DFT results

Within DFT (r2SCAN), copper sulfide (CuS) (#216) (wavelength: 1240, thickness: 200) is found to have a reflectance contrast between polarisations at 1240 nm of 0 points.